Simulation summary

[r²SCAN ΔSCF on r²SCAN+rVV10 geometries] (-111)-oriented monoclinic HfO2 after surface hydroxylation (2.3 × 10¹⁴ terminal and 2.3 × 10¹⁴ bridging OH groups/cm²), surface Hf atom (bonded to 6 O, and to O of the adsorbate; 1.6 Å below the adsorbate-free surface's top heavy atom; one of 2 alike) beside the adsorbed product of the step O-H* + VO(OiPr)3 → O-VO(OiPr)2* + iPrOH, adsorbed at an areal density of 0.76/nm² (remark: its lab check passed, but had no case like this; the product may have lower forms; less sure for a transition metal in a compound): ΔEB(Hf 4f7/2) relative to the substrate line = 0.14 eV, initial-state term of ΔEB(Hf 4f7/2) relative to the substrate line = 0.05 eV, final-state relaxation term in BE(Hf 4f7/2) − BE(substrate Hf 4f7/2) = 0.09 eV